Within DFT (PBEsol), K2PdTe2 [Immm] is found to have a mean atomic volume of 31.8 Å³/atom. Within DFT (PBEsol), Al substituting for Zn (site 5 of 6) in Zn8SeTe7 [Pmm2] (1 in 16) is found to have a substitutional energy of 1.09 eV. Within DFT (PBEsol), V<sub>2</sub>Co<sub>2</sub>PtNi<sub>3</sub> [No. 107] is found to have a mean atomic volume of 11.6 Å³/atom. Ti<sub>2</sub>NiZn<sub>5</sub> [No. 139] was studied in DFT-LDA, where its electronic density of states near the Fermi level (within about 0.2 eV) equals 0.669 states/eV per atom. Within HSE06 hybrid DFT, the (100) CaTl<sub>2</sub>Br<sub>4</sub> surface [No. 12] (18.3 Å slab) is found to have a surface energy γ of 0.07 J m⁻². Within SevenNet-l3i5 (machine-learned potential), a neutral H interstitial in La2Ir2Ni [C2/m] (30-atom cell, from the pure elements) is found to have an energy of formation of -0.09 eV. Within r²SCAN+SOC, the (11-20) HfZr<sub>2</sub>NbN<sub>4</sub> surface [No. 160] (7.9 Å slab) is found to have a vacuum work function of 3.25 eV. Within r2SCAN meta-GGA, the (100) BeHg<sub>3</sub>S<sub>4</sub> surface [No. 121] (11.2 Å slab) is found to have a surface energy γ of 0.54 J m⁻².